[HSE06] alpha-Al₂O₃, N interstitial (Nᵢ), charge 0, spin 1/2, about C1 symmetry, nucleus: Al with 5 O at 1.80 to 2.00 Å and 1 N at 2.04 Å, 2.04 Å from the atom with the most spin: ²⁷Al nuclear quadrupole coupling constant (NQCC) = -3.74 MHz, EFG asymmetry parameter η = 0.36, Voronoi spin population of the atom = 0.029 electrons, Ns↑ − Ns↓ in the atom's PAW sphere = 0.005 electrons, p-orbital spin population in the atom's PAW sphere = 0.012 electrons, integrated d spin density inside the atomic PAW sphere = 0.008 electrons
[DD-PBE0 on HSE06 geometries] wurtzite AlN, Ge substituting for N (Ge_N), charge +2, spin 3/2, about C3v symmetry, nucleus: Al with 4 N at 1.86 to 1.90 Å, 4.9 Å from the atom with the most spin, mean of 6 alike: ²⁷Al nuclear quadrupole coupling constant (NQCC) = -3.79 MHz, Voronoi spin population of the atom = 0.006 electrons
[r2SCAN on HSE06 geometries] diamond cubic Si (Fd3̄m, cubic), substitutional Al complexed with substitutional In (Al_Si–In_Si), charge -1, spin 1/2, about C3v symmetry, nucleus: Al with 3 Si at 2.39 to 2.40 Å and 1 In at 2.71 Å, part of the defect and with the most spin: ²⁷Al nuclear quadrupole coupling constant (NQCC) = 12.4 MHz, Voronoi spin population of the atom = 0.269 electrons